Computed values

diamond-cubic Ge [Fd-3m], Pt on Ge's site, at the measured lattice, charge +1, spin 1/2, about C3v symmetry, nucleus: Ge with 4 Ge at 2.45 Å, 8.05 Å from the atom with the most spin, mean of 3 alike by HSE06 (remark: sensitive to the k-mesh; rough, as it's sensitive to the k-mesh; the isotropic part lacks core polarization) => isotropic ⁷³Ge hyperfine coupling a -6.78 MHz, axial ⁷³Ge hyperfine coupling b (A∥ = a + 2b) -0.29 MHz